Simulation summary

Crystal, System, Functional, Remark, Bader partial charge on the reacting Pt atom in the transition-state structure [e], Bader partial charge on the reacting Mo atom in the transition-state structure [e], Bader partial charge on the reacting Cl atom in the transition-state structure [e]
"Pt (111), bare", "reaction MoCl5 → MoCl4* + Cl* at a full inhibitor layer of butanal (bound by butanal → C4H7O* + ½ H2; 5.4 per nm²), 1.67 nm² cell", r2SCAN+rVV10, "the inhibitors move aside, over an unknown barrier; the reference layer relaxed to a lower form", 0.09, 1.84, -0.57